Within HISS, Ti<sub>3</sub>HfC<sub>2</sub>N<sub>2</sub> (space group Cmmm) is found to have a near-Fermi-level density of states (DOS, window half-width ≈ 0.2 eV) of 0.253 states/eV per atom.
Within r²SCAN+SOC, Zr<sub>2</sub>AgAl (space group P4/mmm) is found to have a near-Fermi-level density of states (DOS, window half-width ≈ 0.2 eV) of 0.803 states/eV per atom and a Fermi-surface average of v<sub>F</sub> of 3.614 10⁵ m/s.
Within r2SCAN meta-GGA, GaAlPN (space group Pmm2) is found to have a near-Fermi-level density of states (DOS, window half-width ≈ 0.2 eV) of 0.034 states/eV per atom.
Within HSE06 hybrid DFT, TaPt<sub>2</sub>Se<sub>4</sub>Te<sub>2</sub> (space group C2/m) is found to have a near-Fermi-level density of states (DOS, window half-width ≈ 0.2 eV) of 0.595 states/eV per atom.
OsPt<sub>2</sub> (space group P-3m1) was studied in BEEF-vdW, where its near-Fermi-level density of states (DOS, window half-width ≈ 0.2 eV) equals 1.191 states/eV per atom, its Fermi-surface average of v<sub>F</sub> equals 4.359 10⁵ m/s, its unscreened plasma energy averaged over polarisation directions equals 7.290 eV, its bare in-plane plasma frequency ω<sub>p</sub>,ab equals 7.706 eV, its c-axis Drude plasma frequency equals 6.376 eV and its bulk resistivity × MFP, directional mean equals 5.277 10⁻¹⁶ Ω m².
ZrSe (space group P6<sub>3</sub>/mmc) was studied in OFR2, where its near-Fermi-level density of states (DOS, window half-width ≈ 0.2 eV) equals 0.383 states/eV per atom, its unscreened plasma energy averaged over polarisation directions equals 3.267 eV, its bare in-plane plasma frequency ω<sub>p</sub>,ab equals 3.223 eV, its c-axis Drude plasma frequency equals 3.354 eV, its bulk resistivity × MFP, directional mean equals 24.69 10⁻¹⁶ Ω m² and its resistivity–mean free path product in the basal plane equals 25.71 10⁻¹⁶ Ω m².
Mg<sub>3</sub>TaPd<sub>4</sub> (space group P4/mmm) (on the lattice of Mg3HfPd4) was studied in HSEsol, where its near-Fermi-level density of states (DOS, window half-width ≈ 0.2 eV) equals 0.520 states/eV per atom.
WPd4 (space group I4/m) was studied in r2SCAN meta-GGA, where its near-Fermi-level density of states (DOS, window half-width ≈ 0.2 eV) equals 0.701 states/eV per atom, its unscreened plasma energy averaged over polarisation directions equals 3.928 eV, its bare in-plane plasma frequency ω<sub>p</sub>,ab equals 3.713 eV, its c-axis Drude plasma frequency equals 4.324 eV, its bulk resistivity × MFP, directional mean equals 11.82 10⁻¹⁶ Ω m² and its resistivity–mean free path product in the basal plane equals 12.70 10⁻¹⁶ Ω m².
Hf<sub>4</sub>CoSi (space group I422) (on the lattice of Ta4CoSi) was studied in BLYP, where its near-Fermi-level density of states (DOS, window half-width ≈ 0.2 eV) equals 0.825 states/eV per atom.
Within r2SCAN meta-GGA, Mg2Zn3Al (space group R-3m) (+1.6% biaxial strain in the (0001) plane, other dimensions held) is found to have a near-Fermi-level density of states (DOS, window half-width ≈ 0.2 eV) of 0.315 states/eV per atom, an E(ε) − E(0) of 4.172 meV per atom and a direction-averaged in-plane stress σ<sub>ip</sub> (positive for tension) of 2.410 GPa.
AlTaPt2 (space group Pmm2) (on the lattice of MgTaPt2) was studied in DFT (PBEsol), where its near-Fermi-level density of states (DOS, window half-width ≈ 0.2 eV) equals 0.479 states/eV per atom, its Fermi-surface average of v<sub>F</sub> equals 4.432 10⁵ m/s, its unscreened plasma energy averaged over polarisation directions equals 4.331 eV and its bulk resistivity × MFP, directional mean equals 13.91 10⁻¹⁶ Ω m².
Within r²SCAN+SOC, NbMo<sub>7</sub> (space group Im-3m) is found to have a near-Fermi-level density of states (DOS, window half-width ≈ 0.2 eV) of 0.571 states/eV per atom.